Within RPA, on RPBE's structures, a cubic PtCu6Ga(1 1 1) slab [Fm-3m] (sites: 1) is found to have a RPA adsorption energy of H of -0.44 eV.

Within RPA, on RPBE's structures, a hexagonal Ni2Pt2As5(0001) slab [P-6m2] (sites: 1) is found to have a RPA adsorption energy of H of -0.13 eV.

Within RPA, on RPBE's structures, a cubic MgPd2Al(1 1 0) slab [Fm-3m] (sites: 1) is found to have a RPA adsorption energy of H of -0.37 eV.

Within RPA, on RPBE's structures, an orthorhombic Hf2AlSi3(0 0 1) slab [Amm2] (sites: 1) is found to have a RPA adsorption energy of H of 0.12 eV, a RPA adsorption energy of N of -0.55 eV and an E_ads(H) − E_ads(N) (RPA) of 0.67 eV.